Simulation summary

With r2SCAN, we obtain for Al$_4$GaN$_5$ in R3m a formation energy of -1.47 eV/atom.
Calculations on GaNTi$_2$ in R$\bar{3}$m ([1$\bar{1}$00]–[0001] shear strain: +0.75%) with r2SCAN yield a density of states within about 0.2 eV of the Fermi level of 0.404 states/eV per atom, a mean Fermi velocity of 3.558 10⁵ m/s, an energy relative to the unstrained cell of 0.230 meV/atom and a shear stress of 0.761 GPa.
Calculations on Au$_2$Nb$_3$ in I4/mmm (-1.2% (001) biaxial strain) with r2SCAN yield a density of states within about 0.2 eV of the Fermi level of 0.663 states/eV per atom, an energy relative to the unstrained cell of 4.583 meV/atom and a mean in-plane stress, positive in tension of -3.447 GPa.
Calculations on In4GaP2Sb3 in R3m with B3PW91 yield a computed band gap of 0.22 eV.
With rVV10, we obtain for S$_3$Se$_5$Sn$_3$Ti in P3m1 (under uniaxial strain of +1.6% in the [1$\bar{1}$00] direction) a volume of 25.0 Å³/atom.
Calculations on AsCaPd$_2$Si in Fmm2 with OFR2 yield a computed band gap of 0.00 eV.
With LDA, we obtain for AlBiO$_3$ in C2/m (+2% (001) biaxial strain) an energy relative to the unstrained cell of 4.902 meV/atom and a mean in-plane stress, positive in tension of 3.342 GPa.
With PET-OMat-S+D3(BJ) (machine-learned potential), we obtain for GaInSe$_2$Te in Cm a volume of 27.3 Å³/atom.